Simulation summary

Compound; Symmetry; Method; Result
La8SiSb5; #82; r²SCAN+rVV10; "occupation n_5s per Sb atom 1.5; Sb 5s-band center vs. E_F (occupied states) -9.27 eV; occupation n_5p per Sb atom 3.6; Sb 5p-band center vs. E_F (occupied states) -2.55 eV"
Tl2NpCl4F2; #12; r²SCAN+rVV10; "occupation n_6s per Tl atom 1.9; occupied Tl 6s band centre relative to the VBM -3.34 eV; occupation n_6p per Tl atom 0.5; occupied Tl 6p band centre relative to the VBM -3.14 eV; occupation n_6d per Np atom 1.4; occupied Np 6d band centre relative to the VBM -3.87 eV"
ScGa5Al; P4/mmm; r2SCAN; "occupation n_3p per Al atom 2.1; Al 3p-band center vs. E_F (occupied states) -5.42 eV"
LaPt3Ga5; #62; r2SCAN; "occupation n_5d per La atom 2.1; La 5d-band center vs. E_F (occupied states) -2.86 eV; occupation n_4f per La atom 0.2; La 4f-band center vs. E_F (occupied states) -2.04 eV; occupation n_5d per Pt atom 8.9; Pt 5d-band center vs. E_F (occupied states) -3.93 eV"
BaPdAg; #12; r2SCAN; "occupation n_5p per Ba atom 6.0; Ba 5p-band center vs. E_F (occupied states) -13.99 eV; occupation n_4d per Pd atom 9.6; Pd 4d-band center vs. E_F (occupied states) -2.50 eV; occupation n_4d per Ag atom 9.9; Ag 4d-band center vs. E_F (occupied states) -4.80 eV"
SrCaPtAg; #216; r2SCAN; "occupation n_5d per Pt atom 9.5; Pt 5d-band center vs. E_F (occupied states) -2.74 eV; occupation n_4d per Ag atom 9.9; Ag 4d-band center vs. E_F (occupied states) -5.27 eV"
KV5Te8; #12; r²SCAN+rVV10; "occupation n_5p per Te atom 4.5; Te 5p-band center vs. E_F (occupied states) -3.00 eV"
Sc3RhGa5; #189; r2SCAN; "occupation n_4p per Ga atom 2.4; Ga 4p-band center vs. E_F (occupied states) -3.00 eV"
PtCu2Sn4; #166; r2SCAN; "occupation n_5p per Sn atom 2.6; Sn 5p-band center vs. E_F (occupied states) -3.64 eV"
YSc12Zr5; #12; r2SCAN; "occupation n_4d per Y atom 2.4; Y 4d-band center vs. E_F (occupied states) -1.28 eV; occupation n_3d per Sc atom 1.8; Sc 3d-band center vs. E_F (occupied states) -0.92 eV; occupation n_4d per Zr atom 3.2; Zr 4d-band center vs. E_F (occupied states) -1.13 eV"
La2CoMnO6; R-3; r²SCAN+U; "occupation n_5d per La atom 1.1; occupied La 5d band centre relative to the VBM -3.39 eV; occupation n_4f per La atom 0.2; occupied La 4f band centre relative to the VBM -2.50 eV; occupation n_3d per Co atom 7.1; occupied Co 3d band centre relative to the VBM -2.79 eV"
Mg5Rh2AgBi2; #127; r2SCAN; "occupation n_6p per Bi atom 3.8; Bi 6p-band center vs. E_F (occupied states) -3.18 eV"
PtC10N2H8Cl2F2; #2; r²SCAN+rVV10; "occupation n_2p per N atom 3.5; occupied N 2p band centre relative to the VBM -6.15 eV; occupation n_1s per H atom 0.7; occupied H 1s band centre relative to the VBM -6.55 eV; occupation n_5d per Pt atom 8.5; occupied Pt 5d band centre relative to the VBM -1.70 eV"
Sc6MgIn; #123; r2SCAN; "occupation n_3d per Sc atom 1.9; Sc 3d-band center vs. E_F (occupied states) -0.89 eV; occupation n_5s per In atom 1.3; In 5s-band center vs. E_F (occupied states) -5.80 eV; occupation n_5p per In atom 3.0; In 5p-band center vs. E_F (occupied states) -1.86 eV"
Sc4Cu2AgGa; #166; r2SCAN; "occupation n_3d per Sc atom 1.9; Sc 3d-band center vs. E_F (occupied states) -1.84 eV; occupation n_3d per Cu atom 9.7; Cu 3d-band center vs. E_F (occupied states) -3.19 eV; occupation n_4d per Ag atom 9.7; Ag 4d-band center vs. E_F (occupied states) -5.62 eV"
ZrTi2CuN; #123; r2SCAN; "occupation n_2p per N atom 4.1; N 2p-band center vs. E_F (occupied states) -5.36 eV"